Computed values

Calculations on a Zn atom (bonded to 4 O; 3.45 Å from the defect) at an O vacancy holding one H (charge -1; as H on metal; the missing O was bonded to 2 In, 1 Ga and 1 Zn; nearest metals In at 1.3 Å, In at 2.1 Å, Ga at 2.3 Å, Zn at 2.7 Å and Ga at 3.4 Å) in amorphous InGaZnO4 (cooled at 3 K/ps) with r2SCAN meta-GGA (remark: such values missed their lab check; a learned potential made the glass; metals trap two of the electrons, and in HSE06 such forms are almost never as stable as charge +1) yield a quadrupole coupling C_Q of ⁶⁷Zn of 26.0 MHz and a field-gradient asymmetry η of 0.68.